DFT results

Task: estimate the DFT-r2SCAN result for an O atom (bonded to 2 In, 1 Ga and 1 Zn at 1.80 to 2.37 Å) in amorphous InGaZnO4 (defect-free, quenched sample 7) (remark: such values missed their lab check; a learned potential made the glass; the sign means little, as η is near 1).
Answer: electric quadrupole coupling constant C_Q of the O-17 nucleus -3.53 MHz and η<sub>Q</sub> 0.93